With TASK on r²SCAN geometries, we obtain for Ge-doped AlAs (F-43m, 6.25% of As sites substituted, 1.4×10²¹ cm⁻³) (regularly spaced neutral dopants, constrained to the pristine r2SCAN cell, no SO coupling) (remark: not checked against measurements) a ratio of free-hole concentration to dopant concentration of 1.
With r²SCAN, we obtain for an O atom (bonded to 1 Ga and 3 Zn; 2.11 Å from the defect) at interstitial H (charge -1; as a hydroxyl; nearest metals Zn at 2.3 Å, Zn at 2.3 Å, Zn at 2.4 Å, Zn at 2.4 Å and Zn at 2.5 Å) in non-crystalline Ga-Zn oxide of metal composition Ga:Zn = 1:5 (remark: such values missed their lab check; a learned potential made the glass; it may ionize in a larger cell; metals trap two of the electrons, and in HSE06 such forms are almost never as stable as charge +1; includes a lasting rearrangement of the glass; the sign means little, as η is near 1) a ¹⁷O quadrupolar coupling constant C_Q of -2.71 MHz and an EFG tensor asymmetry of 0.92.
Calculations on rutile-phase TiO₂ containing 1 Er in place of Ti and 1 F in place of O per 8 formula units (T = 0 K, single domain, strain fixed at the zero-stress geometry, most favorable configuration found, SG Cm, ideal rutile cell axes, a ≤ b) with GGA-PBEsol (remark: the same calculation in r2SCAN+rVV10 missed its lab check; functionals disagree on how polar it is; undoped rutile TiO2 comes out much too soft) yield a smallest principal static dielectric constant ε_s,min of 29.0 and a second-largest eigenvalue of the total (electronic + ionic) dielectric tensor of 65.7.
With HSE06-D3(BJ)//r²SCAN+rVV10, we obtain for the reaction SnH4(g) + H* → SnH3* + H2(g) (exchange with a surface group; the molecule's Sn atom gives one of its own H atoms to the leaving group, and takes the surface's) at a surface Si atom at a step's edge on H-terminated Si(001)-(2×1) with nonrebonded SB steps (cell cross-section 4.73 nm² parallel to the surface) (remark: not checked against measurements) an activation barrier relative to the adsorbed state of 2.09 eV, a TS energy vs. separated reactants of 1.74 eV, a reverse barrier from the adsorbed products of 2.31 eV and an effective energy barrier including the desorption step (largest climb from any state to any later state) of 2.09 eV.
Calculations on the reaction Si-H + HCl → Si-Cl + H2 of one molecule with one Si-H bond in silicon (amorphous, hydrogenated, 10 at.% H, cell formula H₁₂Si₁₀₈) (at one 1.49 Å bond picked as typical, with the attacked Si bonded to 2 H and 2 Si, and the leaving H to 1 Si, at the transition state) with r²SCAN+rVV10 (remark: a learned potential made the glass) yield an imaginary frequency (rest of the glass fixed) of 198 cm-1, a d(Si–H) between the attacked and leaving atoms of 1.84 Å, an interatomic distance from the attacked Si center to the Cl of the reacting molecule of 3.41 Å, a distance d(Cl–H) between the molecule's Cl and the H being transferred of 1.84 Å and a H–H distance between the leaving and transferred atoms of 0.82 Å.
With r²SCAN, we obtain for Ag_i in amorphous Si₄O₅N₂ (q = -1, average of the lowest-energy sites of the cells) (remark: this method missed its lab check; a learned potential made the glass) a separation of the silver atom from its closest neighbor of 2.11 Å.
With PBEsol at r²SCAN's lattice, we obtain for a complex of a Ga vacancy and As-site Si in GaAs (charge -2, C3v symmetry, local vibrational mode: the only one, 2-fold degenerate) a harmonic frequency calculated in the 64-atom host supercell with one k-point of 354 cm-1.
With HSE06-D3(BJ)//r²SCAN+rVV10, we obtain for the reaction In(SCH3)* + 2 F* → In vacancy + InF2(SCH3)(g) at a top In atom (originally bonded to 6 F) on InF₃(011̄2) (simulation cell with a 1.17 nm² cross-section parallel to the surface) (remark: not checked against measurements) a desorption energy of the etching product of 4.75 eV.
Calculations on the band of the antisymmetric deformation of CH3 bonded to Al (2 modes per cell) at the reacting site before the step O-AlMe(OiPr)* + H2O → O-Al(OH)(OiPr)* + CH4 (earlier: AlMe2(OiPr) monomer binds at O-H and loses Me as CH4) on amorphous InGaZnO₄ with a surface OH density of 6.9 nm⁻² (cell covering 1.2 square nanometres) with r²SCAN+rVV10 (remark: such values missed their lab check in r2SCAN+rVV10; one small patch, and a learned potential made the glass) yield a harmonic wave number of the lowest-energy mode in the band of 1441 cm-1 and a highest harmonic frequency in the band of 1447 cm-1.
Calculations on a Zn atom (bonded to 5 O; 2.01 Å from the defect) at an O vacancy (charge +2; the missing O was bonded to 2 Ga and 1 Zn; nearest metals Zn at 2.0 Å, Ga at 2.2 Å, Ga at 2.9 Å, Zn at 3.3 Å and Ga at 3.5 Å) in amorphous Ga-Zn oxide (Ga:Zn = 1:1) with HSE06 on r²SCAN geometries (remark: such values missed their lab check; a learned potential made the glass) yield a C_Q (e²qQ/h) of ⁶⁷Zn of -16.1 MHz.
With r²SCAN+rVV10//rev-vdW-DF2, we obtain for MoF₆* dissociation into MoF₅* and F* on Si-terminated Mo₃Si(110) with 5.2 preadsorbed I atoms per nm² (1.35 nm² of surface per periodic cell) (remark: the same calculation in rev-vdW-DF2 missed its lab check on clean surfaces' barriers; any barrier to entering the layer is left out) a transition-state energy referenced to the vapour-phase reactant of -1.76 eV.
With HSE, we obtain for a complex of an O vacancy and Hf-site Si in o-HfO₂ (Pca2₁, No. 29) (charge -3, spin 1/2, on the O site with 3 Hf at a mean 2.10 Å, about C1 symmetry, nucleus: O with 3 Hf at 2.04 to 2.10 Å, 2.89 Å from the atom with the most spin) (remark: the electron may be partly the host's own) an integrated p spin density inside the atomic PAW sphere of 0.014 electrons.